## amorphous InGaZnO4 of low density (4.75 g/cm³), Zn atom (bonded to 4 O at 1.97 to 2.02 Å), defect-free, quenched sample 5
LAK on r2SCAN geometries results
remark: such values missed their lab check; a learned potential made the glass
C_Q (e²qQ/h) of ⁶⁷Zn: 29.9 MHz